## NbO7Sc2V [Cm]
SOGGA results
remark: doubtful: the cell and its end members may not have kept one structure
energy of mixing from Sc2V2O7 and Sc2Nb2O7 in the C2/m structure: -17.15 meV/atom